Calculated properties

When In7P2As2Sb3 (R3m) is calculated with HISS, the calculated widest DOS gap near the Fermi level EF is 0.225 eV and the calculated HOMO-LUMO energy gap ΔEHL is 0.225 eV.